First-principles data

Task: estimate the transition-state theory on rev-vdW-DF2//r2SCAN+rVV10 result for the reaction Hf(MeCp)2Me2 → C14H19Hf* + H* (by C-H scission; Hf(MeCp)2Me2 = dimethylbis(methylcyclopentadienyl)hafnium) on bare Cu(111) (1.48 nm² cell, gas at 10 Pa) (remark: this method missed its lab check on sticking probabilities; assumes that the H is carried off).
Answer: log₁₀ of the net reaction rate per surface site (s⁻¹) at 150 °C, side reactions ignored -5.5, log₁₀ of the net reaction rate per surface site (s⁻¹) at 250 °C, side reactions ignored -4.6, log₁₀ of the net reaction rate per surface site (s⁻¹) at 350 °C, side reactions ignored -3.9 and log₁₀ of the net reaction rate per surface site (s⁻¹) at 450 °C, side reactions ignored -3.4

Task: estimate the optB88-vdW//r2SCAN+rVV10 result for MoO2Cl2 adsorbed on TiN(111), with a full layer of F in the places of the next N (0.93 nm² cell) (remark: not checked against measurements; includes a rearrangement of the surface).
Answer: molecular adsorption energy (negative if bound) -0.29 eV

Task: estimate the optB88-vdW//r2SCAN+rVV10 result for the reaction O-[C3H9Si]* + Mo(MeCp)(CO)2(NO) → O-Mo(CO)2(NO)* + [C3H9Si]MeCp (Mo(MeCp)(CO)2(NO) = dicarbonyl(methylcyclopentadienyl)(nitrosyl)molybdenum) at a full inhibitor layer of (dimethylamino)trimethylsilane (bound by SiMe3(NMe2) + H* → SiC3H9* + C2H7N; 2.8 per nm²) on non-crystalline SiO2 with 4.1 surface OH groups per square nanometer (1.45 nm² cell) (remark: not checked against measurements; from a constrained structure, not a true saddle; one patch of a glass that a learned potential made; the slab has a lower form).
Answer: energy of the transition state with respect to the separated reactants 3.44 eV and transition-state energy relative to the adsorbed state 4.21 eV

Task: estimate the transition-state theory on r2SCAN+rVV10 result for the reaction [C8H17S]* + HfCp(NMe2)3 → NMe2* + [C8H17S]Hf(C5H5)(NMe2)2 (HfCp(NMe2)3 = (cyclopentadienyl)tris(dimethylamido)hafnium) at a full inhibitor layer of 1-octanethiol (bound by OctSH + OH* → C8H17S* + H2O; 4.2 per nm²) on non-crystalline HfO2 with 6.7 surface OH groups per square nanometer (1.19 nm² cell, gas at 10 Pa) (remark: not checked against measurements; from a constrained structure, not a true saddle; one patch of a glass that a learned potential made; the final products' energy is unknown; with estimated vibrations).
Answer: log₁₀ of the net reaction rate per surface site (s⁻¹) at 150 °C, side reactions ignored -49.2, log₁₀ of the net reaction rate per surface site (s⁻¹) at 250 °C, side reactions ignored -41.2 and log₁₀ of the net reaction rate per surface site (s⁻¹) at 350 °C, side reactions ignored -35.7

Task: estimate the transition-state theory on HSE06-D3(BJ)//r2SCAN+rVV10 result for the reaction MoF6 → MoF5* + F* at a full inhibitor layer of (dimethylamino)trimethylsilane (bound by SiMe3(NMe2) + H* → SiC3H9* + C2H7N; 2.7 per nm²) on non-crystalline Al2O3 with 7.2 surface OH groups per square nanometer (1.11 nm² cell, gas at 10 Pa) (remark: not checked against measurements; one patch of a glass that a learned potential made; the slab has a lower form; with estimated vibrations).
Answer: log10 of the rate constant from the adsorbed state in s⁻¹ at 400 °C -7.5

Task: estimate the RPBE//r2SCAN+rVV10 result for the reaction Hf(MeCp)2Me2 → HfC7H10* + C6H7* + CH3* (in which further bonds part too; Hf(MeCp)2Me2 = dimethylbis(methylcyclopentadienyl)hafnium) on clean Ru(0001) surface (1.57 nm² cell) (remark: r2SCAN+rVV10 missed its lab check on barriers; a higher saddle may lie on the way; a lower path may exist; other bonds change too; the saddle may be that of another motion).
Answer: energy of the transition state with respect to the separated reactants 0.97 eV

Q: What does transition-state theory on optB88-vdW//r2SCAN+rVV10 give for the reaction SiH3(NSi2H6) → SiH2(NSi2H6)* + H* at a full inhibitor layer of butanethiol (bound by BuSH → C4H9S* + ½ H2; 6.1 per nm²), less one molecule per cell, on clean W(110) surface (1.48 nm² cell, gas at 10 Pa) (remark: not checked against measurements; from a constrained structure, not a true saddle; other bonds change too; the reference layer relaxed to a lower form; the top may be a constrained point on the way into the layer; with estimated vibrations)?
A: The Arrhenius activation energy of the reaction from the adsorbed state at 250 °C is 0.34 eV, the log10 of the rate constant from the adsorbed state in s⁻¹ at 250 °C is 8.8, the log10 of the rate constant of the reverse reaction in s⁻¹ at 250 °C is 1.8 and the log10 of the reaction probability at 250 °C is -2.8.

Q: What does r2SCAN+rVV10 give for the reaction N-H* + Ru(EtCp)2 → N-Ru(EtCp)* + EtCpH (Ru(EtCp)2 = bis(ethylcyclopentadienyl)ruthenium) at a full inhibitor layer of phenol (bound by phenol → C6H5O* + H*; 1.7 per nm²) on a-Si3N4 surface bearing 4.3 NH2 groups and 4.3 NH groups per nm² (1.16 nm² cell) (remark: not checked against measurements; its edge-sharing tetrahedra may be unusually reactive; one patch of a glass that a learned potential made; the slab has a lower form)?
A: The energy of the transition state with respect to the separated reactants is 1.70 eV, the transition-state energy relative to the adsorbed state is 2.77 eV, the change in transition-state energy on inhibition, inhibited minus uninhibited, most favourable site on each surface is 0.09 eV, the energy of the adsorbed products relative to the separated reactants is 0.96 eV and the net reaction energy with reactants and products at infinite separation is 1.91 eV.

Q: What does transition-state theory on rev-vdW-DF2//r2SCAN+rVV10 give for tetrakis(dimethylamido)zirconium adsorbed on model Ru native oxide: disordered RuO2 overlayer on Ru(0001), 3.8 OH per nm² (1.57 nm² cell) (remark: not checked against measurements; includes a change of the surface's moments; includes a rearrangement of the surface; its electronic state is in doubt; one patch of a glass that a learned potential made)?
A: The activation energy of non-dissociative desorption at 250 °C (Arrhenius) is 2.93 eV, the log10(k_des/s⁻¹) for molecular desorption at 150 °C is -12.0, the log10(k_des/s⁻¹) for molecular desorption at 250 °C is -5.3, the log10(k_des/s⁻¹) for molecular desorption at 350 °C is -0.8 and the log10(k_des/s⁻¹) for molecular desorption at 450 °C is 2.5.

Q: What does transition-state theory on rev-vdW-DF2//r2SCAN+rVV10 give for tetrakis(dimethylamido)hafnium adsorbed on a full inhibitor layer of ethanol (bound by EtOH → C2H5O* + ½ H2; 7.8 per nm²) on bare cubic TaN(100), distorted (1.54 nm² cell, gas at 10 Pa) (remark: not checked against measurements; its electronic state is in doubt; the ideal slab's distortion is peculiar to this cell; with estimated vibrations)?
A: The log10(equilibrium coverage) of the molecularly adsorbed species at 250 °C, as a fraction of sites and with reactions neglected is -11.3.

Task: estimate the HSE06-D3(BJ)//r2SCAN+rVV10 result for the reaction O-H* + Ru(dmbd)(CO)3 → O-Ru(CO)3(dmbd·H)* (Ru(dmbd)(CO)3 = tricarbonyl(2,3-dimethylbutadiene)ruthenium) on amorphous Si2N2O surface terminated with 1.7 NH2, 3.4 OH and 3.4 NH groups per nm² (1.18 nm² cell) (remark: r2SCAN+rVV10 missed its lab check on barriers; its edge-sharing tetrahedra may be unusually reactive; one patch of a glass that a learned potential made; the slab has a lower form).
Answer: transition-state energy relative to the adsorbed state 2.10 eV and energy of the transition state with respect to the separated reactants 1.22 eV

Task: estimate the transition-state theory on optB88-vdW//r2SCAN+rVV10 result for the reaction O-H* + MoO2Cl2 → O-MoO2Cl* + HCl at a full inhibitor layer of ethanol (bound by EtOH + OH* → C2H5O* + H2O; 3.4 per nm²) on native oxide of molybdenum, modeled as amorphous MoO3 with 4.1 OH per nm² (1.46 nm² cell, gas at 10 Pa) (remark: not checked against measurements; from a constrained structure, not a true saddle; one patch of a glass that a learned potential made; the separated products may be too high; with estimated vibrations).
Answer: log₁₀ of the net reaction rate per surface site (s⁻¹) at 250 °C, side reactions ignored -1.2, log₁₀ of the net reaction rate per surface site (s⁻¹) at 400 °C, side reactions ignored -1.2 and log₁₀ of the net reaction rate per surface site (s⁻¹) at 550 °C, side reactions ignored -1.1